Within r²SCAN ΔSCF, a low-density amorphous structure of InGaZnO4 at 5.53 grams per cubic centimetre (defect-free, quenched sample 6) (remark: such values missed their lab check; a learned potential made the glass) is found to have a change in mean BE(O 1s) − mean BE(In 3d) vs. crystalline In2O3 of 0.25 eV, a change in the site-averaged binding-energy spacing ΔEB(O 1s − Ga 2p) on going from crystalline β-Ga2O3 to the sample of -0.17 eV and a change in mean BE(O 1s) − mean BE(Zn 2p) vs. crystalline ZnO of -0.12 eV.